Q: What does r2SCAN+rVV10 give for a 5-atom Cu cluster on bare IrO2(110) (lowest heaped or upright form) (remark: may include a change of the surface itself; the thin slab distorts)?
A: The minimum intra-cluster Cu-Cu bond length is 2.34 angstrom, the shortest bond length to surface O is 1.91 angstrom, the total Bader charge of the cluster is 1.75 e, the Hirshfeld-partitioned net spin moment on the supported cluster is 0.0 μ_B and the E_adh (vs. isolated cluster at its as-adsorbed geometry, positive if bound) is 10.74 eV.